Computed values

GaP, (O_P–Mg_Ga) defect complex, charge state 0, C_3v symmetry
functional: RPBE at r²SCAN's lattice
remark: the cell may be too small
defect bond length d_Mg-O from a single-k-point calculation in the 64-site supercell: 2.080 Å